DFT results

Within r2SCAN meta-GGA, grain-boundary S in fcc Au, S11 (113)[11̄0] symmetric tilt boundary (substituting for Au 1.2 Å from the boundary plane, one solute atom per 0.71 nm²) (remark: this method missed its lab check) is found to have a ΔE_seg (bulk Au substitutional reference, negative = exothermic segregation) of -0.30 eV.